Calculated properties

When TiSi3C4 (P-4m2, tetragonal) (at 8 GPa) is calculated with r²SCAN, the volume strain ε_V is -3.520 %.
We ran HSE on CuGa3As2Se2 (P-4m2) (at 4.5 GPa) and found that its volume strain ε_V is -5.587 %.
When hcp Cd (P6_3/mmc, hexagonal) (at 1.5 GPa) is calculated with r²SCAN, the volume strain ε_V is -2.864 %.
We ran HSE on BiSeO (I4/mmm) (at 6 GPa) and found that its volume strain ε_V is -6.428 %.
We ran r²SCAN on wurtzite MgTe (P63mc) (at 4 GPa) and found that its volume strain ε_V is -8.438 %.
When TiAs (P63/mmc) (at 5 GPa) is calculated with r²SCAN, the volume strain ε_V is -3.598 %.
When AlSiCN (P3m1) (at 4 GPa) is calculated with r²SCAN, the volume strain ε_V is -1.763 %.
When TiP-type ZrAs (at 2.5 GPa) is calculated with r²SCAN, the volume strain ε_V is -1.899 %.
When GaB2P3 (P3m1, trigonal) (at 16 GPa) is calculated with r²SCAN, the volume strain ε_V is -9.859 %.
When Ti3Sn2S5Se5 (P3m1, trigonal) (at 2 GPa) is calculated with r2SCAN+D3(BJ), the volume strain ε_V is -5.058 %.
When LuBiO3 (R-3, rhombohedral) (at 2 GPa) is calculated with r²SCAN, the volume strain ε_V is -2.168 %.
When ZnSiN2 (R3m, rhombohedral) (at 9 GPa) is calculated with r²SCAN, the volume strain ε_V is -4.230 %.